{"formula": "Ba3 O4 Sr1", "sg": "Cmmm, orthorhombic", "xc": "DFT (r2SCAN)", "lowest ω_opt(Γ) (< 0 if imaginary) [cm-1]": 63.68}
{"formula": "Ag1 Mo1 Pt2", "sg": "P4/mmm, tetragonal", "xc": "HSE12s", "calculated band gap [eV]": 0.00}
{"formula": "Al3 As2 Sb1", "sg": "I-4m2, tetragonal", "xc": "DFT (PBEsol)", "C13 [GPa]": 49.14, "C33 [GPa]": 95.33, "C44 [GPa]": 44.62, "Poisson's ratio (Voigt–Reuss–Hill average)": 0.272, "estimated Vickers hardness (empirical correlation) [GPa]": 5.272, "longitudinal acoustic velocity (polycrystalline average) [km/s]": 5.339}
{"formula": "Ga1 Rh1 Sr1", "sg": "P4/nmm, tetragonal", "xc": "DFT (LDA)", "electronic density of states near the Fermi level (within about 0.2 eV) [states/eV per atom]": 0.306}
{"formula": "Al1 As4 Ga5 Sb2", "sg": "P3m1, trigonal", "xc": "PET-OMAD-S (machine-learned potential)", "lowest ω_opt(Γ) (< 0 if imaginary) [cm-1]": 30.46, "mean κ_lat (T = 300 K) [W/(m K)]": 15.25, "κph(300 K) perpendicular to the c axis [W/(m K)]": 17.51, "κL along the c axis at room temperature [W/(m K)]": 10.72, "direction-averaged lattice contribution to the thermal conductivity at room temperature with every element isotopically pure [W/(m K)]": 15.48}
{"formula": "TiNi2In", "sg": "Fm-3m", "xc": "DFT (r2SCAN)", "volume [Å3/atom]": 14.0}
{"formula": "Ge2 Nb1 Si2 W1", "sg": "Cmmm, orthorhombic", "xc": "DFT (PBEsol)", "volume [Å3/atom]": 14.6}
{"formula": "Os1 Pd5", "sg": "Cmmm, orthorhombic", "xc": "hybrid DFT (HSE06)", "incompressibility [GPa]": 210}
{"formula": "tetrapalladium sulfide (Pd4S)", "sg": "P-42_1c, tetragonal", "xc": "HSE03", "remark": "without LO-TO splitting", "top zone-centre optical mode [cm-1]": 340}
{"formula": "Au1 In1 Sn2", "sg": "I4/mmm, tetragonal", "case": "in the unit cell of AuAg2In", "xc": "DFT (r2SCAN)", "electronic density of states near the Fermi level (within about 0.2 eV) [states/eV per atom]": 0.344, "intraband plasma frequency ωp (isotropic average) [eV]": 10.65, "unscreened plasma energy in the basal plane [eV]": 10.45, "Drude plasma frequency for light polarized along c [eV]": 11.04, "(ρλ)_avg over directions [10⁻¹⁶ Ω m²]": 6.897, "ρλ perpendicular to the c-axis [10⁻¹⁶ Ω m²]": 7.270}
{"formula": "Se3 Si1 Zn1", "sg": "R-3, rhombohedral", "xc": "DD-RSH-CAM", "calculated minimum direct energy gap [eV]": 1.983}
{"formula": "GaAl4P5", "sg": "I-4", "case": "-0.8% biaxial strain in the (001) plane", "xc": "GFN1-xTB (tight binding)", "volume [Å3/atom]": 21.4}
{"formula": "cubic perovskite BaFeO3", "xc": "hybrid DFT (HSE06)", "remark": "without LO-TO splitting", "top zone-centre optical mode [cm-1]": 449}
{"formula": "Hg1 S3 Se1 Zn3", "sg": "Pm, monoclinic", "xc": "SevenNet-l3i5 (machine-learned potential)", "incompressibility [GPa]": 58}
{"formula": "Al4NAs3", "sg": "Amm2", "case": "+2% biaxial strain in the (010) plane", "xc": "AM05", "remark": "doubtful: the average over energy may be far from the value at the Fermi level itself, and can even change the other way", "electronic density of states near the Fermi level (within about 0.2 eV) [states/eV per atom]": 0.118}
{"formula": "F6 Ge1 Mn1", "sg": "P-1, triclinic", "xc": "GW (G0W0 from r2SCAN)", "calculated band gap [eV]": 6.50}
{"formula": "Ru1 Ti1 V1 W1", "sg": "F-43m, cubic", "xc": "OFR2", "volume [Å3/atom]": 14.3}
{"formula": "Bi1 In4 N1 P2", "sg": "P3m1, trigonal", "xc": "hybrid DFT (HSE06)", "volume [Å3/atom]": 25.5}
{"formula": "B1 magnesium telluride", "experiment": "MgTe (phase not stated): band gap = 3.49 eV", "xc": "CAM-B3LYP", "calculated band gap [eV]": 3.41}
{"formula": "Au1 O2 Y2", "sg": "I4/mmm, tetragonal", "xc": "DFT (PBEsol)", "incompressibility [GPa]": 94}
{"formula": "As1 Bi1 Ga2", "sg": "R3m, rhombohedral", "xc": "hybrid DFT (HSE06)", "electronic density of states near the Fermi level (within about 0.2 eV) [states/eV per atom]": 0.035}
{"formula": "Nb3Sc2Zn", "sg": "P4/mmm", "xc": "r2SCAN+SOC", "volume [Å3/atom]": 18.8}
{"formula": "Al1 Ca1 Mg1 Zn2", "sg": "I-4m2, tetragonal", "case": "(001) biaxial strain, ε∥ = +1.5%, ε⊥ = 0", "xc": "hybrid DFT (HSE06)", "calculated band gap [eV]": 0.00}
{"formula": "Hg2 Pb4 S3 Se3", "sg": "C2/m, monoclinic", "xc": "DFT (r2SCAN)", "mean distance between the mercury site and the 6 closest atoms [Å]": 2.882}
{"formula": "manganese(IV) oxide (MnO2)", "sg": "Pnnm, orthorhombic", "xc": "DFT (PBEsol)", "magnetic moment [Bohr magnetons per atom]": 0.00}
{"formula": "I4 In1 Na2 Tl1", "sg": "P2/m, monoclinic", "xc": "mTASK", "reciprocal of the direction-averaged inverse hole effective mass [m₀]": 0.764}
{"formula": "CaPtSi2", "sg": "P63/mmc", "case": "on the lattice of CaNiSi2", "xc": "DFT (r2SCAN)", "mean nearest-neighbour distance [Å]": 2.504, "mean distance between the platinum site and the 6 closest atoms [Å]": 2.374}
{"formula": "As1 La1 O3", "sg": "R3m, rhombohedral", "xc": "DFT (PBEsol)", "GH [GPa]": 12.47, "Young's modulus (Voigt–Reuss–Hill average) [GPa]": 34.63, "C11 [GPa]": 124.7, "C12 [GPa]": 93.86, "C13 [GPa]": 42.74}
{"formula": "Pd4 Ti1", "sg": "I4/m, tetragonal", "xc": "MS-PBEl", "electronic density of states near the Fermi level (within about 0.4 eV) [states/eV per atom]": 0.877}
{"formula": "Cs1 Rb1 Te1 Zn1", "sg": "I-4m2, tetragonal", "xc": "hybrid DFT (HSE06)", "calculated band gap [eV]": 2.38}
{"formula": "InNbO4", "sg": "F-43m", "xc": "WC", "lowest ω_opt(Γ) (< 0 if imaginary) [cm-1]": -38.59}
{"formula": "Sn2Ge3Si3", "sg": "Pm", "xc": "DFT (r2SCAN)", "cell parameter a [Å]": 5.813, "unit-cell edge length b [Å]": 4.099, "c-axis length [Å]": 8.195, "theoretical density [g/cc]": 4.588, "mean nearest-neighbour distance [Å]": 2.463, "angle between the a and c axes of the conventional cell [degrees]": 90.17}